Calculations on ordered K0.5Rb1.5NiO2 (space group Amm2) (-1.2% biaxial strain in the (001) plane) with SevenNet-l3i5 (machine-learned potential) yield an E_strain of 0.964 meV atom⁻¹ and an average in-plane stress (tensile positive) of -0.576 GPa.
With MACE-MPA-0 (machine-learned potential), we obtain for ordered Cs0.5Rb0.5AgF3 (space group P4/mmm) (P4/mmm order with 33% unlike pairs) a total energy with respect to the I422-ordered phase of -1.219 meV atom⁻¹.
Calculations on ordered Cd0.5Hg0.25Zn0.25Te (space group P3m1) (P3m1 order with 30% unlike pairs) with Stillinger-Weber (force field) yield a Voigt–Reuss–Hill shear modulus of 18.58 GPa, a Hill Young's modulus EH of 49.09 GPa, an elastic modulus C11 of 75.09 GPa, an elastic modulus C12 of 34.76 GPa, an elastic modulus C13 of 30.07 GPa and an elastic modulus C33 of 71.47 GPa.
Calculations on BaPbSn2O6 (space group P4/mmm) (+1.6% uniaxial strain along [110]) with PBEsol yield an E_strain of 2.365 meV atom⁻¹ and a longitudinal stress in uniaxial tension (+) or compression (−) of 3.561 GPa.
With PBE, we obtain for Li3CuB4C4 (space group P2/m) (remark: doubtful: the gap is so narrow that the bands may be inverted) a conduction-band effective mass of 0.19 mₑ.
Calculations on ordered Mg0.4Cd0.6S0.8Se0.2 (space group Imm2) with PET-OMat-S (machine-learned potential) yield an average volume per atom of 20 A^3/atom.
Calculations on a nanosheet of HfS2 (+3% uniaxial strain in its plane, at right angles to a shortest lattice vector) with PBE (remark: without LO-TO splitting) yield a highest phonon wavenumber at q = 0 (without LO–TO splitting) of 309 1/cm.
Calculations on Be4TeSe7 (space group F-43m) with PBE yield an average volume per atom of 25 A^3/atom.
Calculations on O3-NaCrO2 (space group R-3m) (-2% uniaxial strain along [1-100]) with PBEsol (remark: not the ground state) yield an average volume per atom of 10 A^3/atom.
With PBEsol, we obtain for MgY4ScFe2 (space group R-3m) a net magnetic moment μ of 0.3 Bohr magnetons per atom.
With PBEsol, we obtain for Mg2ZnO3 (space group P-3m1) (+2% biaxial strain in the (0001) plane) a softest optical mode frequency at q = 0 (negative if unstable) of 131.0 1/cm, a mean high-frequency relative permittivity of 3.787, a directionally averaged long-wavelength refractive index of 1.946 and a ne − no of -0.036.
Calculations on dhcp Al with revPBE+D3(BJ) yield a density of states within about 0.2 eV of the Fermi energy of 0.384 states/eV per atom and a total energy with respect to the face-centered cubic phase of 15.97 meV atom⁻¹.